Simulation summary

Within a mean-field microkinetic model on r²SCAN+rVV10//rev-vdW-DF2 (worse than guessing on published processes), thermal ALD of ScSi on Sc/Si-terminated ScSi(010) (axes c < a < b) from ScCp2Cl, then SiH2I2 (doses: 10 Pa for 2 s then 100 Pa for 10 s, with 5 s purges) (remark: this model missed its lab check; the model has no silicide that is richer in Si; the model has no sink for the precursor's carbon, so any that stays limits growth; some by-products' volatility is assumed; no growth of ScSi, with solid SiC favoured; that may be false, as this functional puts deposition too far uphill) is found to have a net GPC (Sc, 200 °C) of 0.00 atoms/nm², a net GPC (Sc, 300 °C) of 0.00 atoms/nm² and a net GPC (Sc, 400 °C) of 0.00 atoms/nm².